DFT results

Task: estimate the r2SCAN+rVV10 result for the initially bare Cu₂O(111) surface at HBr coverage of 7.3 nm⁻² (simulation cell with a 1.24 nm² cross-section parallel to the surface) (remark: a rebuilt layer, which a real surface needn't reach; from a provisional projection).
Answer: mean ICOHP of the intact back bonds to Cu, O before the modification (surface Cu bonded to 1 Br of the added atoms) -1.36 eV and mean ICOHP of the intact back bonds to Cu, O after the modification (surface Cu bonded to 1 Br of the added atoms) -1.19 eV